First-principles data

We ran rev-vdW-DF2 on an ordered monolayer of the carboxylic acid C13H26O2 (R-COOH → RCOO* + ½ H2, R = dodecyl) on adsorbate-free RuAl(110) (3.19 molecules per nm², 2 per cell) (remark: r2SCAN+rVV10's magnetism here may be an artefact) and found that its number of gauche bonds in the tails is 0 per cell, its mean number of bonds to the surface is 2 per molecule, its bond length from the molecule's O to the surface's Al is 1.88 Å and its mean bond length from the molecule's O to the surface's Ru is 2.13 Å. When a missing O atom near the interface of noncrystalline Al₂O₃ with the β-Ga₂O₃(2̄01) surface (1.4 Å into the amorphous Al2O3 from interface 1, total charge +2, reaction: H in the O vacancy + H on a nearby anion → the vacancy + H2) is calculated with HISS + transition-state theory with a kT/h prefactor (remark: one path at one site in one model; not checked against measurements), the log10 of the zero-point-corrected forward rate per second (at 125 °C) is -1.7, the log10 of the zero-point-corrected forward rate per second (at 400 °C) is 4.5, the log10 of the zero-point-corrected reverse rate per second (at 125 °C) is 6.9 and the log10 of the zero-point-corrected reverse rate per second (at 400 °C) is 9.6. We ran HSE on the (Al_Zr–Ti_Hf) defect complex in hafnium zirconium oxide (HfZrO₄) [Pc] (an ordered alloy, in its lowest form at each charge) (remark: the supercell may bias an open shell's anisotropy; a doubtful electronic state; it may have changed its form; not checked against measurements) and found that its change in formation energy at a hydrostatic volume change of -1.5% (charge -2, Fermi level at the valence band top) is -46 meV. We ran PBEsol on r²SCAN geometries on a single interstitial Zn atom in a-Nb₂O₅ (charge +2, mean over cells) (remark: not checked against measurements; a learned potential made the glass) and found that its barrier to migrate 10 Å from its lowest site is 0.98 eV. We ran PW6B95-D3(BJ)//ωB97X-D3(BJ) on the protolytic elimination of CH₄ from Ti(CH₃)Cl₃ + H₂O₂ to form Ti(OOH)Cl₃ in the gas phase (remark: the same calculation in ωB97M-V missed its lab check on transition metals' reaction enthalpies) and found that its reaction enthalpy at 298 K is -166.5 kJ/mol. We ran HISS on the (Ge_Al–v_O) defect complex in alpha-Al₂O₃ (net spin 1 μB at charge 0 and 0 μB at charge -1) (remark: such values missed their lab check) and found that its vertical emission energy if radiative (electron capture at charge 0) is 1.29 eV, its vertical photoionization energy (electron release from charge -1) is 4.04 eV, its vertical emission energy if radiative (hole capture at charge -1) is 5.41 eV and its vertical photoionization energy (hole release from charge 0) is 8.16 eV. We ran RPBE//r²SCAN+rVV10 on the reaction N-Zr(NH2)2(NMe2)* + NH3 → N-Zr(NH2)3* + HNMe2 (co-reactant's ligand exchange; following N-H* + Zr(NMe2)4 → N-Zr(NMe2)3* + HNMe2 and then N-Zr(NMe2)3* + NH3 → N-Zr(NH2)(NMe2)2* + HNMe2 and then N-Zr(NH2)(NMe2)2* + NH3 → N-Zr(NH2)2(NMe2)* + HNMe2; the grafted Zr is bonded to one N, one NH and one NH2 of the surface) on β-Si₃N₄(0001) surface with 6.0 NH₂/nm² and 6.0 NH/nm² (1.50 nm² cell) (remark: not checked against measurements; includes a rearrangement of the surface) and found that its adsorption energy before reaction (negative if bound) is -0.41 eV. When an O atom (neighbours Ga at 1.86 Å (which has 4 O), Ga at 1.91 Å (3 O), In at 2.07 Å (5 O); 2.64 Å from the defect) at an O vacancy with one H 2.4 Å away (charge 0; as H on metal; the missing O was bonded to 3 In and 1 Ga; the metals nearest to the vacant site are Ga at 1.6 Å, In at 2.3 Å, In at 2.5 Å, In at 3.6 Å and Ga at 3.8 Å) in amorphous InGaZnO_x (In/Ga/Zn molar ratio 3/1/1) is calculated with LAK on r²SCAN geometries (remark: a learned potential made the glass; it may ionize in a larger cell; this form is never the stable one in HSE06), the net s spin on the atom (in its PAW sphere) is 0.014 electrons and the net p spin on the atom (in its PAW sphere) is 0.056 electrons. When HfO₂ with the monoclinic P21/c structure, Nd acceptors on 6.25% of the cation sublattice, O-site vacancies (1.56%) providing charge compensation (clamped to the polar phase's (001) plane at 0% biaxial strain, in its own lowest orientation, one quasi-random Hf30Nd2O63 cell) is calculated with HSE06 on r²SCAN+rVV10 geometries (remark: not checked against measurements), the energy relative to the polar Pca21 film is -34.8 meV per formula unit. We ran r²SCAN on an O atom (bonded to 2 In and 1 Ga; 2.46 Å from the defect) at interstitial H (charge -1; as H on metal; nearest metals In at 1.8 Å, Ga at 1.9 Å, Ga at 2.6 Å, In at 2.7 Å and Ga at 3.2 Å) in amorphous In-Ga oxide (In:Ga = 1:2) (remark: not checked against measurements; a learned potential made the glass; usually not the lowest form at this charge; without the cell's charged background, about 0.2 eV higher per unit of positive charge; with the core hole its sign may differ) and found that its initial-state O 1s binding-energy shift (relative to its element's mean in the defect-free film) is 0.02 eV and its initial-state O 1s binding-energy shift (relative to the same atom without the defect) is 0.07 eV. When an H atom (neighbours Zn at 1.65 Å (which has 3 O), In at 2.00 Å (5 O), In at 2.17 Å (4 O); nearest O at 2.61 and 2.86 Å) at an O vacancy holding two H (charge +2; as one H on metal and a hydroxyl; the missing O was bonded to 2 In and 1 Zn; nearest metals Zn at 1.9 Å, In at 2.0 Å, In at 2.0 Å, In at 3.2 Å and Zn at 3.9 Å) in amorphous indium zinc oxide with an atomic In:Zn ratio of 1:2 is calculated with LAK on r²SCAN geometries (remark: such values missed their lab check, which had only other elements; a learned potential made the glass), the quadrupole coupling C_Q of ²H is 0.051 MHz and the field-gradient asymmetry η is 0.85. When the (S_N–Zn_Al) defect complex in wurtzite AlN [P6₃mc] (charge +1, spin 1/2, about Cs symmetry, nucleus: Al with 4 N at 1.87 to 1.91 Å, 1.91 Å from the atom with the most spin, mean of 2 alike) is calculated with HSE, the quadrupole coupling eQVzz/h of ²⁷Al is 5.50 MHz, the field-gradient asymmetry η is 0.35, the net spin on the atom (in its Voronoi cell) is -0.003 electrons, the net s spin on the atom (in its PAW sphere) is -0.003 electrons, the net p spin on the atom (in its PAW sphere) is -0.004 electrons and the net d spin on the atom (in its PAW sphere) is 0.004 electrons.